formula & symmetry & system & functional & remark & result \\
\hline
BiO$_3$Y$_3$ & C2/m & holes & r2SCAN + spin-orbit coupling & The undoped crystal's own electrons and holes change the coefficient by 10 μV/K or more up to 10¹⁹ per cm³ at 600 K and up to 10¹⁹ at 900 K, and the second set's often at heavier doping and lower temperature too. Those values hang on the gap, and on giving electrons and holes the same relaxation time. r2SCAN usually makes a gap too narrow. HSE06 gives these bands a gap of 0.70 eV & thermopower S with 1e+18 carriers/cm³ at 900 K 284 uV/K; thermopower S with 1e+19 carriers/cm³ at 900 K 296 uV/K; thermopower S with 1e+20 carriers/cm³ at 900 K 248 uV/K; thermopower S with 1e+21 carriers/cm³ at 900 K 76 uV/K \\
Au$_3$NbTe$_4$ & P-43m & electrons & r2SCAN + spin-orbit coupling & The undoped crystal's own electrons and holes change the coefficient by 10 μV/K or more up to 10¹⁸ per cm³ at 900 K, and the second set's often at heavier doping and lower temperature too. Those values hang on the gap, and on giving electrons and holes the same relaxation time. r2SCAN usually makes a gap too narrow. HSE06 gives these bands a gap of 1.46 eV & thermopower S with 1e+18 carriers/cm³ at 900 K -335 uV/K; thermopower S with 1e+19 carriers/cm³ at 900 K -601 uV/K; thermopower S with 1e+20 carriers/cm³ at 900 K -411 uV/K; thermopower S with 1e+21 carriers/cm³ at 900 K -213 uV/K \\
Y2TiSnO7 & Imma & electrons & r2SCAN + spin-orbit coupling & - & thermopower S with 1e+18 carriers/cm³ at 900 K -780 uV/K; thermopower S with 1e+19 carriers/cm³ at 900 K -582 uV/K; thermopower S with 1e+20 carriers/cm³ at 900 K -385 uV/K; thermopower S with 1e+21 carriers/cm³ at 900 K -202 uV/K \\
Ba$_2$MgO$_6$Te & Fm-3m & electrons & HSE06 + spin-orbit coupling & - & thermopower S with 1e+18 carriers/cm³ at 900 K -506 uV/K; thermopower S with 1e+19 carriers/cm³ at 900 K -310 uV/K; thermopower S with 1e+20 carriers/cm³ at 900 K -134 uV/K \\
langasite-type Ga$_5$HfLa$_3$O$_{14}$ & - & electrons & HSE06 + spin-orbit coupling & - & thermopower S with 1e+18 carriers/cm³ at 900 K -527 uV/K; thermopower S with 1e+19 carriers/cm³ at 900 K -330 uV/K; thermopower S with 1e+20 carriers/cm³ at 900 K -151 uV/K \\
Ba$_8$HfO$_{24}$Ti$_7$ & I4mm & holes & HSE06 + spin-orbit coupling & - & thermopower S with 1e+18 carriers/cm³ at 900 K 755 uV/K; thermopower S with 1e+19 carriers/cm³ at 900 K 557 uV/K; thermopower S with 1e+20 carriers/cm³ at 900 K 359 uV/K; thermopower S with 1e+21 carriers/cm³ at 900 K 167 uV/K \\
AlO$_6$Sc$_3$ & R-3 & electrons & HSE06 + spin-orbit coupling & - & thermopower S with 1e+18 carriers/cm³ at 900 K -826 uV/K; thermopower S with 1e+19 carriers/cm³ at 900 K -628 uV/K; thermopower S with 1e+20 carriers/cm³ at 900 K -430 uV/K; thermopower S with 1e+21 carriers/cm³ at 900 K -238 uV/K \\
antiperovskite AlCDy$_3$ & - & holes & r2SCAN + spin-orbit coupling & The undoped crystal's own electrons and holes change the coefficient by 10 μV/K or more up to 10²⁰ per cm³ at 300 K, up to 10²¹ at 600 K and up to 10²¹ at 900 K, and the second set's often at heavier doping and lower temperature too. Those values, of which some even have their sign reversed, hang on the overlap, and on giving electrons and holes the same relaxation time. r2SCAN can close a real gap. In the DFT code and without spin-orbit coupling, HSE06 gives these bands no gap & thermopower S with 1e+18 carriers/cm³ at 900 K -18 uV/K; thermopower S with 1e+19 carriers/cm³ at 900 K -16 uV/K; thermopower S with 1e+20 carriers/cm³ at 900 K -2 uV/K; thermopower S with 1e+21 carriers/cm³ at 900 K 92 uV/K \\
laurionite-type barium hydroxide iodide & - & holes & r2SCAN + spin-orbit coupling & - & thermopower S with 1e+18 carriers/cm³ at 900 K 761 uV/K; thermopower S with 1e+19 carriers/cm³ at 900 K 563 uV/K; thermopower S with 1e+20 carriers/cm³ at 900 K 368 uV/K; thermopower S with 1e+21 carriers/cm³ at 900 K 186 uV/K \\
vanadium pentoxide & Pnma & electrons & HSE06 + spin-orbit coupling & - & thermopower S with 1e+18 carriers/cm³ at 900 K -803 uV/K; thermopower S with 1e+19 carriers/cm³ at 900 K -605 uV/K; thermopower S with 1e+20 carriers/cm³ at 900 K -406 uV/K; thermopower S with 1e+21 carriers/cm³ at 900 K -208 uV/K \\
rubidium hexafluoroplatinate(IV) & P-3m1 & holes & HSE06 + spin-orbit coupling & The holes are so heavy that they may hop rather than move in bands, which the calculation assumes & thermopower S with 1e+18 carriers/cm³ at 900 K 831 uV/K; thermopower S with 1e+19 carriers/cm³ at 900 K 632 uV/K; thermopower S with 1e+20 carriers/cm³ at 900 K 434 uV/K; thermopower S with 1e+21 carriers/cm³ at 900 K 229 uV/K \\
niobium titanium phosphate & R3c & electrons & HSE06 + spin-orbit coupling & The electrons are so heavy that they may hop rather than move in bands, which the calculation assumes & thermopower S with 1e+18 carriers/cm³ at 900 K -835 uV/K; thermopower S with 1e+19 carriers/cm³ at 900 K -637 uV/K; thermopower S with 1e+20 carriers/cm³ at 900 K -438 uV/K; thermopower S with 1e+21 carriers/cm³ at 900 K -241 uV/K \\